Formula & Space group & Functional & Result \\
\hline
tetragonal Li$_2$MgCdP$_2$ & P$\bar{4}$m2, tetragonal & MACE-MPA-0+D3(BJ) (machine-learned potential) & shear modulus (VRH average) 37.70 GPa; E$_{Hill}$ 95.02 GPa; elastic constant C$_{11}$ 118.4 GPa; elastic constant C$_{12}$ 36.93 GPa; elastic constant C$_{13}$ 42.78 GPa; elastic constant C$_{33}$ 112.4 GPa \\
trigonal BaHfTa$_2$O$_8$ & P$\bar{3}$m1, trigonal & HSE06 & calculated direct gap E$_g$,dir 6.374 eV \\